{"formula": "TbCu4Au intermetallic", "sg": "#216", "xc": "r2SCAN", "density [g/cm3]": 11.50, "energy above the convex hull of competing phases [meV/atom]": -17, "electronic DOS g(EF) [per eV per atom]": 0.53}
{"formula": "Bi2MnFeO6 (bismuth manganese iron oxide)", "sg": "#7", "xc": "r2SCAN+U", "computed smallest valence-to-conduction band separation at the same k-point [eV]": 0.68}